Simulation summary

[r2SCAN] Sn3S2Se4, 2D sheet: E_vac − E_CBM = 5.2 eV
[PBE] VMoAs2 [P-3m1], (10-10) surface, 8.6 Å film: specific surface energy = 1.3 J m⁻²
[PET-OMat-S (machine-learned potential)] SrPtSi [P2_13, cubic], barium-for-strontium substitution, 1/8 substitution: ΔE_sub = 0.2 eV
[PBE+D3(BJ)] TaMoS2Se2 [P-6m2, hexagonal], neutral tantalum-on-selenium antisite, biaxially strained by -3% in the (0001) plane (ordered-cell indices), supercell of 24 atoms: D(E) averaged from about 0.4 eV below to about 0.4 eV above EF = 0.308 states/eV per atom
[MACE-MPA-0 (machine-learned potential)] ZrTe2 [P-3m1], sheet, 1 layer (remark: doubtful: it includes the strain energy of another functional's geometry): formation energy from the elements = -0.9 eV atom⁻¹
[AM05] In3GaO6 [R3, rhombohedral], neutral vacant indium site (site 2 of 3), relative to the pure elements, supercell of 40 atoms (remark: doubtful: it includes the strain energy of another functional's geometry): defect formation energy = 8.5 eV
[PBEsol] Mg2AlN2I [I-4m2, tetragonal], neutral vacant iodine site, supercell of 30 atoms (remark: doubtful): calculated largest energy gap near the Fermi level = 0.457 eV
[LDA] rock-salt ZrN [Fm-3m, cubic], carbon-for-nitrogen substitution, 25% C-doped: D(E) averaged from about 0.4 eV below to about 0.4 eV above EF = 0.292 states/eV per atom